According to PBEsol, the (112̄0) RbNdO₂ surface (R3̄m) (film thickness 3.6 Å) has an E_vac − E_CBM of 1.57 eV.
According to HSE06, the (100) lithium orthoniobate surface (I4/mmm) (film thickness 6.1 Å) has an E_vac − E_CBM of 3.81 eV.